According to rVV10, orthorhombic CrBrI<sub>2</sub> in #38 (remark: not the ground state) has a largest local magnetic moment (spin contribution) of 2.936 μ_B and an energy difference ΔE with respect to the Ama2 phase of 0.010 meV per atom. At the MS-PBEl level, tetragonal CuMn<sub>2</sub>InS<sub>4</sub> (copper manganese indium sulfide) in #121 (with the lattice vectors of CuMn<sub>2</sub>InSe<sub>4</sub>) shows a largest local magnetic moment (spin contribution) of 4.444 μ_B. At the r2SCAN+D3(BJ) level, monoclinic C<sub>6</sub>H<sub>14</sub>Cl<sub>4</sub>CoN<sub>2</sub> in #14 shows a largest local magnetic moment (spin contribution) of 2.536 μ_B. According to r2SCAN+D3(BJ), orthorhombic CuSiO<sub>3</sub> in #51 (ε<sub>biax</sub> = -2.4% in the (001) plane, all other strains zero) (remark: not the ground state) has a largest local magnetic moment (spin contribution) of 0.693 μ_B, an E<sub>strain</sub> of 10.88 meV per atom and an average of the two in-plane principal stresses (tension taken as positive) of -6.288 GPa.